Computed values

Fe2AuAl3 [P4/mmm, tetragonal] by r²SCAN -> intensity reflection coefficient at 450 nm 43 %, intensity reflection coefficient at 550 nm 52 %, intensity reflection coefficient at 633 nm 58 %, intensity reflection coefficient at 650 nm 58 %